Calculated properties

With PBEsol on r2SCAN geometries, we obtain for an Ag atom inserted into amorphous Ru$_{50}$Ti$_{50}$ (seeded in the largest open-volume sites and relaxed, site-averaged) (remark: the same calculation in r2SCAN missed its lab check; a learned potential made the glass; a lower path may be missing; the glass settled further at some sites; other atoms move most in some hops; single hops understate the barrier to diffusion) a smallest single-jump activation barrier of 1.26 eV.
Calculations on an Sb atom inserted into amorphous Zr$_{41}$Si$_{11}$N$_{48}$ (seeded in the largest open-volume sites and relaxed, site-averaged) with PBEsol on r2SCAN geometries (remark: the same calculation in r2SCAN missed its lab check; a learned potential made the glass; single hops understate the barrier to diffusion) yield a smallest single-jump activation barrier of 1.32 eV and an E$_{sol}$ at the saddle point of the easiest hop, referenced to bulk Sb of 1.81 eV.